CdHg2S3 (P3m1, No. 156); DFT (PBE) (remark: doubtful: the k-mesh, or the interpolation on it, may be too coarse); shear modulus (VRH average): 15.23 GPa; VRH-averaged elastic modulus E: 41.59 GPa; elastic modulus C11: 77.82 GPa; elastic modulus C12: 41.87 GPa; elastic modulus C44: 13.23 GPa; ν_H: 0.365
Ge3Si (P-4m2, No. 115); DFT (PBE); shear modulus (VRH average): 50.87 GPa; VRH-averaged elastic modulus E: 121.5 GPa; elastic modulus C11: 140.7 GPa; elastic modulus C12: 17.32 GPa; elastic modulus C13: 40.83 GPa
YSc2InN4 (R-3m, No. 166); DFT (PBEsol); shear modulus (VRH average): 120.0 GPa; VRH-averaged elastic modulus E: 297.8 GPa; elastic modulus C11: 370.9 GPa; elastic modulus C12: 109.0 GPa; elastic modulus C13: 98.68 GPa
OsPBi (Pmn21, No. 31); DFT (PBE); shear modulus (VRH average): 82.16 GPa; VRH-averaged elastic modulus E: 203.7 GPa; ν_H: 0.240; longitudinal sound velocity v_l (polycrystalline): 4.450 km s⁻¹; v_t (polycrystal): 2.604 km s⁻¹; Debye characteristic temperature from elastic data: 318.6 K
Cd2SSe (R3m, No. 160); DFT (PBEsol); shear modulus (VRH average): 16.39 GPa; VRH-averaged elastic modulus E: 44.85 GPa; elastic modulus C11: 83.93 GPa; elastic modulus C12: 45.35 GPa; elastic modulus C13: 40.55 GPa
rocksalt lead(II) selenide (Fm-3m, No. 225); AM05; shear modulus (VRH average): 29.54 GPa; VRH-averaged elastic modulus E: 74.19 GPa; elastic modulus C11: 129.6 GPa; elastic modulus C12: 11.18 GPa; elastic modulus C44: 17.81 GPa [experiment: shear modulus = 25.3 GPa (rock salt, ultrasonic sound velocity), Young's modulus = 65.2 GPa (rock salt, ultrasonic sound velocity), C11 = 117.8 GPa (cubic, single crystal, 298 K), C12 = 19.3 GPa (rock salt, 298 K), C44 = 15.9 GPa (rock salt, 298 K)]
MgSnS2 (P4/mmm, No. 123); PET-OMat-S (machine-learned potential); shear modulus (VRH average): 32.95 GPa; VRH-averaged elastic modulus E: 84.23 GPa; elastic modulus C11: 104.0 GPa; elastic modulus C12: 59.64 GPa; elastic modulus C13: 26.80 GPa; elastic modulus C33: 134.6 GPa
InS (Fm-3m); PET-OMat-S (machine-learned potential); shear modulus (VRH average): 17.93 GPa; VRH-averaged elastic modulus E: 48.32 GPa; ν_H: 0.347; longitudinal sound velocity v_l (polycrystalline): 3.804 km s⁻¹; v_t (polycrystal): 1.841 km s⁻¹; Debye characteristic temperature from elastic data: 216.4 K
Hg2SeTe (R3m, No. 160); MACE-MPA-0 (machine-learned potential); shear modulus (VRH average): 13.94 GPa; VRH-averaged elastic modulus E: 37.26 GPa; elastic modulus C11: 62.31 GPa; elastic modulus C12: 28.84 GPa; elastic modulus C13: 23.84 GPa; elastic modulus C33: 64.72 GPa
Sc5AlN6 (P-3m1); MACE-MPA-0 (machine-learned potential); shear modulus (VRH average): 152.7 GPa; VRH-averaged elastic modulus E: 367.3 GPa; elastic modulus C11: 422.9 GPa; elastic modulus C12: 112.5 GPa; elastic modulus C13: 83.12 GPa; elastic modulus C33: 452.3 GPa
eldfellite (NaFeS2O8); PET-OMat-S (machine-learned potential); shear modulus (VRH average): 27.05 GPa; VRH-averaged elastic modulus E: 65.56 GPa; ν_H: 0.212; longitudinal sound velocity v_l (polycrystalline): 5.075 km s⁻¹; v_t (polycrystal): 3.069 km s⁻¹; Debye characteristic temperature from elastic data: 429.0 K
Zn6MnO8 (Fm-3m, No. 225); PET-OMat-S (machine-learned potential); shear modulus (VRH average): 55.55 GPa; VRH-averaged elastic modulus E: 147.9 GPa; elastic modulus C11: 203.1 GPa; elastic modulus C12: 117.9 GPa; elastic modulus C44: 66.37 GPa; ν_H: 0.332
Hg3Sb2P4 (P-43m, No. 215); MACE-MPA-0 (machine-learned potential); shear modulus (VRH average): 9.14 GPa; VRH-averaged elastic modulus E: 25.73 GPa; elastic modulus C11: 61.22 GPa; elastic modulus C12: 39.08 GPa; elastic modulus C44: 8.04 GPa; ν_H: 0.408
Sn2CGe (P3m1); DFT (PBEsol); shear modulus (VRH average): 33.06 GPa; VRH-averaged elastic modulus E: 86.47 GPa; elastic modulus C11: 110.5 GPa; elastic modulus C12: 58.49 GPa; elastic modulus C13: 44.74 GPa; elastic modulus C33: 162.3 GPa
Li4SrSe2I2 (P4/mmm); MACE-MPA-0 (machine-learned potential); shear modulus (VRH average): 10.29 GPa; VRH-averaged elastic modulus E: 26.93 GPa; elastic modulus C11: 38.94 GPa; elastic modulus C12: 17.53 GPa; elastic modulus C13: 15.70 GPa; elastic modulus C33: 36.19 GPa
W2MoS9 (Cmmm, No. 65); PET-OMAD-S (machine-learned potential); shear modulus (VRH average): 35.10 GPa; VRH-averaged elastic modulus E: 90.86 GPa; ν_H: 0.294; longitudinal sound velocity v_l (polycrystalline): 5.588 km s⁻¹; v_t (polycrystal): 3.017 km s⁻¹; Debye characteristic temperature from elastic data: 334.2 K